First-principles data

PBEsol gives W substituting for Si at the (114)[1-10] symmetric tilt grain boundary in C11b MoSi2 (one solute atom per 0.81 nm²) (remark: not checked against measurements; the fracture surfaces are metastable) an effect of solute on work of separation, per solute atom, Rice-Wang (positive = cohesion-enhancing, negative = embrittling), without solute rearrangement to other surface sites of 1.38 eV. r²SCAN gives Cu (fcc) sigma-9 (114)[1-10] symmetric tilt boundary containing In (1.08 nm² per solute atom) (remark: only its sign was checked against measurements) an effect of solute on work of separation, per solute atom, Rice-Wang (positive = cohesion-enhancing, negative = embrittling), without solute rearrangement to other surface sites of -0.54 eV and a ΔW_sep per unit area, no solute redistribution after cleavage of -0.08 J/m2. RPBE predicts that substitutional Ru at an Al site of the coincidence interface joining Al-terminated θ-phase CuAl2(001) to Ta-terminated WC-structured TaN(0001) (one solute per 1.08 nm² of interface, lattice-matched at 3:15 surface cells with a 15° twist, mismatch strain of 0.1% and -3.7% taken up by TaN) (remark: the same calculation in r2SCAN missed its lab check; an idealized interface, with no sites tried inside the TaN; the conductor would break within itself first; the fracture surfaces are metastable) has a Rice-Wang strengthening energy per solute atom (positive = strengthening, negative = embrittling), solute remaining on the CuAl2 surface of -1.02 eV. RPBE gives Cl_Si at the coincidence interface of tetragonal MoSi2(110) with wurtzite AlN(000-1) terminated by N (one solute per 0.71 nm² of interface, lattice-matched at 4:9 surface cells with a 0.1° twist, mismatch strain of -2.8% and -3.1% taken up by AlN) (remark: the same calculation in r2SCAN missed its lab check; an idealized interface, with no sites tried inside the AlN; the conductor would break within itself first; the fracture surfaces are metastable) a Rice-Wang strengthening energy per solute atom (positive = strengthening, negative = embrittling), solute remaining on the MoSi2 surface of -3.45 eV.